Crystal & Space group & Functional & Result \\
\hline
GaNi$_9$Sb$_2$ & P4/mmm & r2SCAN & number of 3d electrons per nickel atom in filled states 8.9; occupied Ni 3d band center relative to the Fermi level -2.01 eV; number of 4s electrons per gallium atom in filled states 1.3; occupied Ga 4s band center relative to the Fermi level -7.56 eV; number of 4p electrons per gallium atom in filled states 2.5; occupied Ga 4p band center relative to the Fermi level -4.34 eV \\
Rb$_2$S$_6$U$_2$Zr & C2/m & r2SCAN+rVV10 & number of 3p electrons per sulfur atom in filled states 4.7; occupied S 3p band center relative to the Fermi level -3.85 eV \\
NaNp$_2$S$_6$Tl$_3$ & C2/m & r2SCAN+rVV10 & number of 3p electrons per sulfur atom in filled states 4.5; barycentre of the filled part of the S 3p band referenced to the valence band edge E$_v$ -2.32 eV \\
Sr2Zn4Sn3Bi & P-4m2 & r2SCAN & number of 3d electrons per zinc atom in filled states 10; occupied Zn 3d band center relative to the Fermi level -7.83 eV; number of 5s electrons per tin atom in filled states 1.7; occupied Sn 5s band center relative to the Fermi level -7.61 eV; number of 5p electrons per tin atom in filled states 3.9; occupied Sn 5p band center relative to the Fermi level -2.70 eV \\
lead bismuth oxybromide & Cmcm & r2SCAN & number of 6s electrons per lead atom in filled states 1.9; barycentre of the filled part of the Pb 6s band referenced to the valence band edge E$_v$ -5.58 eV; number of 6p electrons per lead atom in filled states 1.0; barycentre of the filled part of the Pb 6p band referenced to the valence band edge E$_v$ -2.80 eV; number of 6s electrons per bismuth atom in filled states 1.7; barycentre of the filled part of the Bi 6s band referenced to the valence band edge E$_v$ -8.55 eV \\
Lu$_3$Os & Pnma & r2SCAN & number of 5d electrons per lutetium atom in filled states 2.0; occupied Lu 5d band center relative to the Fermi level -2.03 eV; number of 4f electrons per lutetium atom in filled states 14; occupied Lu 4f band center relative to the Fermi level -4.84 eV; number of 5d electrons per osmium atom in filled states 7.3; occupied Os 5d band center relative to the Fermi level -2.26 eV \\
AgCa$_6$Cu$_2$ & Immm & r2SCAN & number of 3d electrons per copper atom in filled states 9.9; occupied Cu 3d band center relative to the Fermi level -3.08 eV; number of 4d electrons per silver atom in filled states 9.9; occupied Ag 4d band center relative to the Fermi level -4.73 eV \\
AuIr$_2$Sc$_3$ & P4/mmm & r2SCAN & number of 3d electrons per scandium atom in filled states 1.9; occupied Sc 3d band center relative to the Fermi level -2.86 eV; number of 5d electrons per iridium atom in filled states 8.1; occupied Ir 5d band center relative to the Fermi level -3.09 eV; number of 5d electrons per gold atom in filled states 9.6; occupied Au 5d band center relative to the Fermi level -5.24 eV \\
Ba3Ga2TiO8 & P-3m1 & r2SCAN & number of 5p electrons per barium atom in filled states 5.9; barycentre of the filled part of the Ba 5p band referenced to the valence band edge E$_v$ -10.67 eV; number of 4s electrons per gallium atom in filled states 0.5; barycentre of the filled part of the Ga 4s band referenced to the valence band edge E$_v$ -5.54 eV; number of 4p electrons per gallium atom in filled states 0.8; barycentre of the filled part of the Ga 4p band referenced to the valence band edge E$_v$ -3.12 eV \\
B$_2$MgNb$_2$Ru$_5$ & P4/mbm & r2SCAN & number of 4d electrons per niobium atom in filled states 4.0; occupied Nb 4d band center relative to the Fermi level -2.68 eV; number of 4d electrons per ruthenium atom in filled states 7.3; occupied Ru 4d band center relative to the Fermi level -2.65 eV; number of 2p electrons per boron atom in filled states 2.4; occupied B 2p band center relative to the Fermi level -4.27 eV \\
Ho$_7$Rh$_3$ & P6$_3$mc & r2SCAN & number of 5d electrons per holmium atom in filled states 2.0; occupied Ho 5d band center relative to the Fermi level -1.96 eV; number of 4d electrons per rhodium atom in filled states 8.4; occupied Rh 4d band center relative to the Fermi level -2.83 eV \\
CdS6I2 & C2/m & r2SCAN+rVV10 & number of 4d electrons per cadmium atom in filled states 10; barycentre of the filled part of the Cd 4d band referenced to the valence band edge E$_v$ -7.98 eV; number of 3p electrons per sulfur atom in filled states 4.0; number of 5p electrons per iodine atom in filled states 5.5; barycentre of the filled part of the I 5p band referenced to the valence band edge E$_v$ -1.42 eV \\
Au$_5$BiMg$_4$ & P4/mmm & r2SCAN & number of 5d electrons per gold atom in filled states 9.8; occupied Au 5d band center relative to the Fermi level -4.94 eV; number of 6s electrons per bismuth atom in filled states 1.9; occupied Bi 6s band center relative to the Fermi level -10.99 eV; number of 6p electrons per bismuth atom in filled states 3.3; occupied Bi 6p band center relative to the Fermi level -3.37 eV \\
S$_2$Se$_2$V$_3$ & C2/m & r2SCAN & number of 3d electrons per vanadium atom in filled states 3.8; occupied V 3d band center relative to the Fermi level -2.20 eV; number of 4p electrons per selenium atom in filled states 4.7; occupied Se 4p band center relative to the Fermi level -3.80 eV; number of 3p electrons per sulfur atom in filled states 4.7; occupied S 3p band center relative to the Fermi level -4.14 eV \\
CrNi14Si & P4/mmm & r2SCAN & number of 3d electrons per chromium atom in filled states 5.1; occupied Cr 3d band center relative to the Fermi level -2.65 eV; number of 3d electrons per nickel atom in filled states 8.8; occupied Ni 3d band center relative to the Fermi level -2.33 eV; number of 3p electrons per silicon atom in filled states 3.2; occupied Si 3p band center relative to the Fermi level -5.14 eV \\
LaHfCuAs3 & P21/m & r2SCAN & number of 5d electrons per lanthanum atom in filled states 2.0; number of 4f electrons per lanthanum atom in filled states 0.2; occupied La 4f band center relative to the Fermi level -1.39 eV; number of 5d electrons per hafnium atom in filled states 2.8; number of 3d electrons per copper atom in filled states 9.7; occupied Cu 3d band center relative to the Fermi level -3.00 eV \\
La3CuO2S3 & Pnma & r2SCAN & number of 2p electrons per oxygen atom in filled states 4.7; barycentre of the filled part of the O 2p band referenced to the valence band edge E$_v$ -3.40 eV; number of 3p electrons per sulfur atom in filled states 4.7; barycentre of the filled part of the S 3p band referenced to the valence band edge E$_v$ -2.93 eV \\
C$_{11}$H$_{18}$O$_4$ & P2$_1$ & r2SCAN+rVV10 & number of 2p electrons per carbon atom in filled states 2.8; barycentre of the filled part of the C 2p band referenced to the valence band edge E$_v$ -4.38 eV; number of 1s electrons per hydrogen atom in filled states 0.7; barycentre of the filled part of the H 1s band referenced to the valence band edge E$_v$ -4.79 eV; number of 2p electrons per oxygen atom in filled states 4.6; barycentre of the filled part of the O 2p band referenced to the valence band edge E$_v$ -3.57 eV \\
dichromium carbide & P$\bar{3}$1m & r2SCAN & number of 3d electrons per chromium atom in filled states 5.0; occupied Cr 3d band center relative to the Fermi level -2.59 eV; number of 2p electrons per carbon atom in filled states 3.4; occupied C 2p band center relative to the Fermi level -4.78 eV \\
Ca6Ge2O & Fm-3m & r2SCAN & number of 4s electrons per germanium atom in filled states 1.7; barycentre of the filled part of the Ge 4s band referenced to the valence band edge E$_v$ -7.53 eV; number of 4p electrons per germanium atom in filled states 4.4; barycentre of the filled part of the Ge 4p band referenced to the valence band edge E$_v$ -1.32 eV; number of 2p electrons per oxygen atom in filled states 5.4; barycentre of the filled part of the O 2p band referenced to the valence band edge E$_v$ -5.24 eV \\
LaLiTl$_2$ & Fm$\bar{3}$m & r2SCAN & number of 6p electrons per thallium atom in filled states 2.0; occupied Tl 6p band center relative to the Fermi level -1.62 eV \\
F$_8$Hg$_2$LiSr & P$\bar{1}$ & r2SCAN & number of 5d electrons per mercury atom in filled states 9.7; occupied Hg 5d band center relative to the Fermi level -4.47 eV; number of 2p electrons per fluorine atom in filled states 5.7; occupied F 2p band center relative to the Fermi level -2.42 eV \\
AuNbPdZn & P4mm & r2SCAN & number of 4d electrons per niobium atom in filled states 4.3; occupied Nb 4d band center relative to the Fermi level -2.28 eV; number of 4d electrons per palladium atom in filled states 9.3; occupied Pd 4d band center relative to the Fermi level -3.65 eV; number of 5d electrons per gold atom in filled states 9.6; occupied Au 5d band center relative to the Fermi level -5.36 eV \\
La$_3$Ni$_2$Rh$_4$ & P$\bar{1}$ & r2SCAN & number of 5d electrons per lanthanum atom in filled states 2.3; occupied La 5d band center relative to the Fermi level -2.78 eV; number of 4f electrons per lanthanum atom in filled states 0.3; occupied La 4f band center relative to the Fermi level -1.94 eV; number of 3d electrons per nickel atom in filled states 8.8; occupied Ni 3d band center relative to the Fermi level -1.69 eV \\
Co$_2$LaSb$_2$ & P4/nmm & r2SCAN & number of 5s electrons per antimony atom in filled states 1.5; occupied Sb 5s band center relative to the Fermi level -10.00 eV; number of 5p electrons per antimony atom in filled states 3.5; occupied Sb 5p band center relative to the Fermi level -3.66 eV \\
C$_9$H$_5$AsS$_2$ & P2$_1$/c & r2SCAN+rVV10 & number of 2p electrons per carbon atom in filled states 3.1; barycentre of the filled part of the C 2p band referenced to the valence band edge E$_v$ -5.92 eV; number of 1s electrons per hydrogen atom in filled states 0.7; barycentre of the filled part of the H 1s band referenced to the valence band edge E$_v$ -7.04 eV; number of 4s electrons per arsenic atom in filled states 1.6; barycentre of the filled part of the As 4s band referenced to the valence band edge E$_v$ -9.40 eV \\
Rb3EuSi2O7 & P63/mmc & r2SCAN & number of 4p electrons per rubidium atom in filled states 5.9; barycentre of the filled part of the Rb 4p band referenced to the valence band edge E$_v$ -9.37 eV; number of 5d electrons per europium atom in filled states 1.3; barycentre of the filled part of the Eu 5d band referenced to the valence band edge E$_v$ -2.88 eV; number of 4f electrons per europium atom in filled states 6.2; barycentre of the filled part of the Eu 4f band referenced to the valence band edge E$_v$ -0.86 eV \\
As$_4$Bi$_6$MgO$_{20}$ & P$\bar{1}$ & r2SCAN & number of 4p electrons per arsenic atom in filled states 1.2; barycentre of the filled part of the As 4p band referenced to the valence band edge E$_v$ -4.77 eV; number of 2p electrons per oxygen atom in filled states 5.0; barycentre of the filled part of the O 2p band referenced to the valence band edge E$_v$ -2.49 eV \\
fluorapatite (calcium fluoride phosphate) & - & r2SCAN & number of 3p electrons per phosphorus atom in filled states 1.0; barycentre of the filled part of the P 3p band referenced to the valence band edge E$_v$ -4.64 eV; number of 2p electrons per oxygen atom in filled states 5.2; barycentre of the filled part of the O 2p band referenced to the valence band edge E$_v$ -2.32 eV; number of 2p electrons per fluorine atom in filled states 5.8; barycentre of the filled part of the F 2p band referenced to the valence band edge E$_v$ -2.69 eV \\
Sr2Pd3InGe4 & P-4m2 & r2SCAN & number of 4d electrons per palladium atom in filled states 9.3; occupied Pd 4d band center relative to the Fermi level -3.36 eV; number of 5s electrons per indium atom in filled states 1.1; occupied In 5s band center relative to the Fermi level -6.35 eV; number of 5p electrons per indium atom in filled states 2.1; occupied In 5p band center relative to the Fermi level -3.98 eV \\
MgMn$_2$O$_9$P$_2$ & Pnma & r2SCAN+U & number of 3d electrons per manganese atom in filled states 4.9; barycentre of the filled part of the Mn 3d band referenced to the valence band edge E$_v$ -3.79 eV; number of 3p electrons per phosphorus atom in filled states 1.0; barycentre of the filled part of the P 3p band referenced to the valence band edge E$_v$ -6.40 eV; number of 2p electrons per oxygen atom in filled states 5.1; barycentre of the filled part of the O 2p band referenced to the valence band edge E$_v$ -4.08 eV \\
K$_3$B$_3$O$_4$(OH)$_4$·2H$_2$O & Cmc2$_1$ & r2SCAN & number of 2p electrons per oxygen atom in filled states 5.0; barycentre of the filled part of the O 2p band referenced to the valence band edge E$_v$ -2.90 eV \\